First-principles data

monoclinic CaC (calcium monocarbide) in C2/m by r2SCAN+rVV10 → permittivity at 633 nm (ε1) -1.8, permittivity at 633 nm (ε2) 4.0
monoclinic RuLaSi2 in P21/m by r²SCAN → permittivity at 633 nm (ε1) 6.5, permittivity at 633 nm (ε2) 16